We ran rVV10 on triclinic C22H32S4 (P-1) and found that its mean electron mass is 2.61 m_e.
We ran PBEsol on trigonal Ca3HfTiMnO9 (P3m1) (remark: doubtful) and found that its mean electron mass is 0.69 m_e.
We ran PBEsol on trigonal cesium potassium fluoride (CsK2F3) (P-3m1) and found that its mean electron mass is 0.46 m_e.
We ran r2SCAN on Cu2ZnSiS2Se2 (P1) and found that its mean electron mass is 0.19 m_e.
When tetragonal calcium hafnium lead oxide (CaHfPb2O6) (P4mm) is calculated with TASK, the mean electron mass is 0.28 m_e.
When tetragonal lanthanum scandium aluminum oxide (LaScAl2O6) (P4/mmm) (strained +0.75% in shear between [100] and [001]) is calculated with r2SCAN, the mean electron mass is 0.80 m_e.
When rhombohedral B5AlN4P2 (R3) ((0001) in-plane biaxial strain of +1%, no out-of-plane cell relaxation) is calculated with PBEsol, the mean electron mass is 0.83 m_e.
When KLaHf2O6 (Amm2) is calculated with r2SCAN+rVV10, the mean electron mass is 0.65 m_e.
We ran M06-SX on orthorhombic KAsS3 (Immm) (remark: doubtful) and found that its mean electron mass is 1.24 m_e.
We ran rSCAN on trigonal ordered Mg0.5Zn0.5O (P3m1) (ε = +3% along [11-20], all other strain components zero) and found that its mean electron mass is 0.27 m_e.
When C3H3IN2O3 (P21/m) is calculated with LDA, the mean electron mass is 4.90 m_e.
In the lab, CaO (phase not stated) shows an electron mass of 0.68 m_e (700 to 800 K, polaron, Hall mobility). When calcium oxide (CaO) is calculated with r2SCAN, the mean electron mass is 0.57 m_e.
When orthorhombic LuOBr (Pmmn) is calculated with r2SCAN+D3(BJ), the mean electron mass is 0.48 m_e.
When triclinic C10H24Cu2N4O8 (P-1) (1 GPa) is calculated with HSE06+D3(BJ) (remark: not the ground state; doubtful), the mean electron mass is 5.14 m_e.
When tetragonal strontium lead selenide (Sr4PbSe5) (I4/mmm) is calculated with LAK, the mean electron mass is 0.23 m_e.
We ran PBEsol on Ag2MgSiS2Se2 (C2) and found that its mean electron mass is 0.17 m_e.
We ran PBEsol on monoclinic strontium molybdenum oxide (Sr3MoO6) (P2_1/c) and found that its mean electron mass is 0.97 m_e.
When rhombohedral ordered Cd0.6Mg0.4Te (R3m) is calculated with LAK, the mean electron mass is 0.14 m_e.
We ran rev-vdW-DF2 on monoclinic HSbS2 (C2/m) and found that its mean electron mass is 0.41 m_e.
When monoclinic sodium lithium yttrium sulfide (NaLi2Y3S6) (C2/m) is calculated with LDA (remark: doubtful), the mean electron mass is 0.49 m_e.
When cubic LiBaSrO6At (F-43m) is calculated with PBEsol, the mean electron mass is 0.46 m_e.
When KHgTe (C2/m) is calculated with LDA, the mean electron mass is 0.16 m_e.
When rhombohedral nickel zirconium tin oxide (Ni2ZrSnO6) (R3) (FM ordering) is calculated with HLE17 (remark: doubtful), the mean electron mass is 3.06 m_e.
We ran v2-sregTM on rhombohedral calcium zirconium oxide (CaZrO3) (R-3c) and found that its mean electron mass is 0.71 m_e.
We ran PBEsol on monoclinic lead tin mercury sulfide (Pb2Sn2HgS5) (Cm) (+1% isotropic strain within the (001) plane) and found that its mean electron mass is 0.27 m_e.
We ran rev-vdW-DF2 on orthorhombic CN6O (Pnma) (+0.75% isotropic strain within the (001) plane) (remark: doubtful) and found that its mean electron mass is 3.22 m_e.
We ran PBEsol on monoclinic lead zirconium titanium oxide (PbZrTi2O7) (P2_1/m) and found that its mean electron mass is 3.59 m_e.
We ran r2SCAN+D3(BJ) on orthorhombic GaSCl (Amm2) (-0.75% isotropic strain within the (001) plane) and found that its mean electron mass is 0.32 m_e.
We ran PBEsol on tetragonal calcium titanium lead oxide (CaTiPb2O6) (P4mm) and found that its mean electron mass is 0.39 m_e.
We ran r2SCAN+D3(BJ) on C12H24N2S2 (P-1) (at 3 GPa) and found that its mean electron mass is 3.02 m_e.
When rhombohedral magnesium cadmium zinc oxide (Mg3CdZn3O7) (R3m) is calculated with r2SCAN, the mean electron mass is 0.31 m_e.
When monoclinic Cs4BiPO5 (Cm) is calculated with r2SCAN, the mean electron mass is 0.95 m_e.